Computed values

When CoRuAlSi (P4/nmm, #129) is calculated with r2SCAN meta-GGA (remark: the magnetic order is undecided), the largest atomic moment is 0.70 μB, the magnetisation is 0.12 T, the size of the spin polarisation at Fermi level is 23 % and the lead of parallel spins over the best other order is 2.5 meV per magnetic atom. We ran r²SCAN+D4 on TeSe3O (P1, #1) and found that its volume is 26 Å³ per atom. We ran r2SCAN meta-GGA on the (411) surface of Ca3Cu4Zn4 (I-43m) and found that its surface energy is 1.1 J/m². We ran HSE06 hybrid DFT on Cs4InGa3Se8 (Cc, #9) and found that its calculated band gap is 2.8 eV. We ran r2SCAN meta-GGA on Ca2Rh3Si (R-3m, #166) and found that its mean energy of a set of vacancies is 1.47 eV. We ran HSE06 hybrid DFT on RuGa2 (Fddd, #70) and found that its net magnetic moment is 0.0 μB per atom. We ran the study of doping limits (r²SCAN+rVV10, against HSE06's band edges) on stibnite-type BiSbSe3 and found that its p-type doping limit above the valence-band top is 0.21 eV and its n-type doping limit below the conduction-band bottom is 0.06 eV. We ran r2SCAN meta-GGA on RbGaSi2S6 (P1, #1) and found that its bulk modulus is 27 GPa. We ran HSE06 hybrid DFT on Cu3AuTiS4 (P-43m, #215) and found that its volume is 19 Å³ per atom. We ran HSE06 hybrid DFT on Li2W5S12 (P2) and found that its calculated band gap is 2.0 eV. When Na2Sr2Th3N6 (R-3m, #166) is calculated with r²SCAN with spin-orbit coupling, the share of Rashba's pattern in the conduction edge's spins in r2SCAN is 0.00 % and the valley splitting of the valence edge in r2SCAN is 0.000 meV. When MnFeCo4Si2 (P4/mmm, #123) is calculated with r2SCAN meta-GGA, the volume is 11 Å³ per atom. When a (100)-oriented surface of AlTi7N8 (Fm-3m, #225) is calculated with r2SCAN meta-GGA (remark: on the AlTi3N4 side of (100), next to N and Ti), the barrier to splitting adsorbed H2 in r2SCAN is 0.85 eV, the barrier to splitting gaseous H2 in r2SCAN is 0.69 eV, the energy of H2's fragments side by side in r2SCAN is 0.54 eV and the transition-state energy for splitting H2 in r2SCAN is 0.69 eV. We ran r2SCAN meta-GGA on Sr4Ir2O9 (P321) and found that its formation energy is -2.1 eV per atom. When a neutral missing O atom in Sr8MgAl3Nb4O24 (Pm-3m, #221) (in the oxygen-rich limit) is calculated with r2SCAN meta-GGA, the formation energy is 0.2 eV. We ran r²SCAN+rVV10 on a (001)-oriented surface of La2Hf (I4/mmm, #139) and found that its work function is 2.9 eV. When Zr2AuGa (Amm2, #38) is calculated with r2SCAN meta-GGA, the bulk modulus is 128 GPa. We ran r2SCAN meta-GGA on tricopper arsenide (Cmcm, #63) and found that its density is 7.70 g/cm³, its energy above competing phases is 107 meV/atom, its cohesive energy is 3.53 eV/atom and its states at Fermi level is 0.36 per eV per atom. Experiment gives Cu3As (cubic, I-43d) a density of 8 g/cm³. We ran r2SCAN meta-GGA on SrCa2Al6C6 (P-31m, #162) and found that its volume is 13 Å³ per atom. When AgInF6 (R-3, #148) is calculated with r²SCAN+rVV10, the largest atomic moment is 0.99 μB, the magnetisation is 0.00 T and the lead of parallel spins over the best other order is -6 meV per magnetic atom. We ran r2SCAN meta-GGA on Y6Pd16Si7 (Fm-3m) and found that its calculated band gap is 0.0 eV. When La2IrCl2 (P-3m1, #164) is calculated with r2SCAN meta-GGA, the volume is 30 Å³ per atom. When AuHf8C4SeBr7 (P3m1, #156) is calculated with DFT (PBEsol), the net magnetic moment is 0.0 μB per atom. When CsLi3Ba4As3 (P-6m2, #187) is calculated with r²SCAN+rVV10 (remark: the magnetic order is undecided), the largest atomic moment is 0.12 μB, the magnetisation is 0.02 T and the size of the spin polarisation at Fermi level is 29 %.